Crystal, System, Method, Remark, "Adsorption energy for molecular (undissociated) adsorption, negative if favourable [eV]"
amorphous WO3 with 4.1 OH per nm² (a model of tungsten's native oxide), "bis(2,4-dimethylpentadienyl)ruthenium adsorbed, 1.46 nm² cell", optB88-vdW//r²SCAN+rVV10, not checked against measurements; one patch of a glass that a learned potential made, -1.35
a-SiO2 slab with 4.1 surface OH per nm², "bis(ethylcyclopentadienyl)ruthenium adsorbed on a full inhibitor layer of pivalic acid (bound by tBuCOOH + OH* → C5H9O2* + H2O; 2.8 per nm²), slab cell with a surface area of 1.45 nm²", r²SCAN+rVV10, not checked against measurements; one patch of a glass that a learned potential made; the slab has a lower form, -0.66
bare W(110), "tetrakis(ethylmethylamido)hafnium adsorbed on a full inhibitor layer of aniline (bound by aniline → C6H6N* + ½ H2; 2.0 per nm²), 1.48 nm² cell", r²SCAN+rVV10, not checked against measurements, -1.17
bare Cu(111), "HfCl4 adsorbed on a full inhibitor layer of pyridine (bound by pyridine → C5H4N* + ½ H2; 4.7 per nm²), 1.48 nm² cell", optB88-vdW//r²SCAN+rVV10, not checked against measurements, -0.50